We ran r2SCAN+U+rVV10 on TlHgV2Br8 (P1, No. 1) and found that its shortest V–Br distance is 2.37 Å, its shortest Hg–Br distance is 3.03 Å and its shortest Tl–Br distance is 3.34 Å.
We ran r2SCAN on Cs2BaOsO6 (Fm-3m, No. 225) and found that its shortest Os–O distance is 1.85 Å, its shortest Ba–O distance is 2.65 Å and its shortest Cs–O distance is 3.21 Å.
When CuIn2Se3S (P1, No. 1) is calculated with r2SCAN+rVV10, the shortest Cu–S distance is 2.26 Å, the shortest Cu–Se distance is 2.39 Å and the shortest In–S distance is 2.48 Å.
We ran r2SCAN on Mg2NiSi (P6_3/mmc, No. 194) and found that its shortest Ni–Si distance is 2.36 Å and its shortest Mg–Ni distance is 2.74 Å.
We ran r2SCAN on Mg2AuGe (P4/mmm) and found that its shortest Mg–Au distance is 2.89 Å and its shortest Mg–Ge distance is 2.89 Å.
We ran r2SCAN+rVV10 on Th6PdSb2 (P-62m, No. 189) and found that its shortest Th–Pd distance is 2.95 Å and its shortest Th–Sb distance is 3.28 Å.
We ran r2SCAN on VW6Mo (Cmmm) and found that its NN W–W separation is 2.70 Å, its shortest V–W distance is 2.71 Å and its shortest W–Mo distance is 2.72 Å.
We ran r2SCAN on FeCo6Zn (P-6m2, No. 187) and found that its NN Co–Co separation is 2.47 Å, its shortest Co–Zn distance is 2.50 Å and its shortest Fe–Co distance is 2.50 Å.
We ran r2SCAN on Rb4AgNp3O12 (Im-3m) and found that its shortest Np–O distance is 1.87 Å, its shortest Ag–O distance is 2.46 Å and its shortest Rb–O distance is 3.06 Å.
We ran r2SCAN+U on MgV4O4(PO4)4 (P-1, No. 2) and found that its shortest P–O distance is 1.52 Å, its shortest V–O distance is 1.73 Å and its shortest Mg–O distance is 2.02 Å.
When Tl2CdUBr8 (P2/m, No. 10) is calculated with r2SCAN+U, the shortest Cd–Br distance is 2.56 Å, the shortest U–Br distance is 2.77 Å and the shortest Tl–Br distance is 3.25 Å.
When C3H7CdNO6 (Pna21) is calculated with r2SCAN+rVV10, the shortest N–H distance is 1.02 Å, the shortest H–C distance is 1.10 Å, the shortest C–O distance is 1.25 Å and the shortest Cd–O distance is 2.29 Å.
We ran r2SCAN on Cs3Ga3V4O16 (P-1, No. 2) and found that its shortest V–O distance is 1.62 Å, its shortest Ga–O distance is 1.86 Å and its shortest Cs–O distance is 2.95 Å.
When MgCrF6 (P312, No. 149) is calculated with r2SCAN+U, the shortest Cr–F distance is 1.83 Å and the shortest Mg–F distance is 2.00 Å.
We ran r2SCAN on BaNiRhAs2 (I-4m2, No. 119) and found that its shortest Ni–As distance is 2.40 Å, its shortest Rh–As distance is 2.40 Å and its shortest Ba–As distance is 3.45 Å.
We ran r2SCAN on Pd6Ge2S (P-62m, No. 189) and found that its shortest Pd–Ge distance is 2.47 Å and its shortest Pd–S distance is 2.55 Å.
We ran r2SCAN on YAu2Cd (Fm-3m, No. 225) and found that its shortest Au–Cd distance is 3.00 Å and its shortest Y–Au distance is 3.00 Å.
When Zn2VWO6 (P2_1/c, No. 14) is calculated with r2SCAN+U, the shortest W–O distance is 1.90 Å, the shortest V–O distance is 1.95 Å and the shortest Zn–O distance is 1.99 Å.
When Na3Sc3CrTe8 (R-3m, No. 166) is calculated with r2SCAN+rVV10, the shortest Cr–Te distance is 2.80 Å, the shortest Sc–Te distance is 2.91 Å and the shortest Na–Te distance is 3.16 Å.
We ran r2SCAN+rVV10 on Rb3CrPu2Te6 (C2/m, No. 12) and found that its shortest Cr–Te distance is 2.86 Å, its shortest Pu–Te distance is 3.13 Å and its shortest Rb–Te distance is 3.57 Å.
When AgCd2CoF8 (Cmmm, No. 65) is calculated with r2SCAN+U, the shortest Co–F distance is 1.98 Å, the shortest Ag–F distance is 2.13 Å and the shortest Cd–F distance is 2.21 Å.
When Hg3AsSe4I (P6_3mc, No. 186) is calculated with r2SCAN+rVV10, the shortest As–Se distance is 2.42 Å, the shortest Hg–Se distance is 2.59 Å and the shortest Hg–I distance is 3.18 Å.
We ran r2SCAN+rVV10 on BaPa2S6 (P-31m, No. 162) and found that its shortest Pa–S distance is 2.64 Å and its shortest Ba–S distance is 3.17 Å.
We ran r2SCAN on BiCu3Se4 (Pmn2_1, No. 31) and found that its shortest Cu–Se distance is 2.37 Å and its shortest Bi–Se distance is 2.76 Å.
We ran r2SCAN on La2C2F (C2/c, No. 15) and found that its NN C–C separation is 1.36 Å, its shortest La–C distance is 2.45 Å and its shortest La–F distance is 2.64 Å.
When CsCuNpSe3 (Cmcm) is calculated with r2SCAN+rVV10, the shortest Cu–Se distance is 2.42 Å, the shortest Np–Se distance is 2.81 Å and the shortest Cs–Se distance is 3.58 Å.
When Mg5Pd6In (Immm, No. 71) is calculated with r2SCAN, the shortest Mg–Pd distance is 2.73 Å and the shortest Pd–In distance is 2.77 Å.
When ordered Li2PtCd0.5Zn0.5 (P-4m2, No. 115) is calculated with r2SCAN, the NN Li–Li separation is 2.59 Å, the shortest Li–Pt distance is 2.59 Å, the shortest Pt–Zn distance is 2.59 Å and the shortest Li–Cd distance is 2.76 Å.
We ran r2SCAN on Pd13In9 (C2/m, No. 12) and found that its shortest Pd–In distance is 2.68 Å.
We ran r2SCAN on Ta4SnC2As (P-6m2, No. 187) and found that its shortest Ta–C distance is 2.19 Å, its shortest Ta–As distance is 2.65 Å and its shortest Ta–Sn distance is 2.97 Å.
We ran r2SCAN on Li2Mg2NiPtIn2 (P-4m2, No. 115) and found that its shortest Li–In distance is 2.71 Å, its shortest Ni–In distance is 2.71 Å, its shortest Li–Mg distance is 2.76 Å and its shortest Mg–Pt distance is 2.76 Å.
We ran r2SCAN+rVV10 on Rb2AgU3S8 (Cm, No. 8) and found that its shortest Ag–S distance is 2.59 Å, its shortest U–S distance is 2.65 Å and its shortest Rb–S distance is 3.26 Å.